DFT results

Task: estimate the r²SCAN result for Hf1 N5 Y4 [R-3m].
Answer: shear modulus 137 GPa and Young's modulus 330 GPa